First-principles data

We ran DFT (r2SCAN) on the (101) twin plane in monoclinic HfO2 and found that its shortest Hf-Hf distance is 3.29 Å, its shortest Hf-O distance is 2.02 Å and its shortest O-O distance is 2.47 Å.
When the Σ13 (31-40)[0001] symmetric tilt grain boundary in hcp Hf is calculated with DFT (r2SCAN) (remark: may depend on the cell's size), the shortest Hf-Hf distance is 2.84 Å.
When the Σ83 (119)[1-10] symmetric tilt grain boundary in rock-salt HfN is calculated with DFT (r2SCAN) (remark: may depend on the cell's size), the shortest Hf-Hf distance is 2.99 Å, the shortest Hf-N distance is 2.06 Å and the shortest N-N distance is 3.02 Å.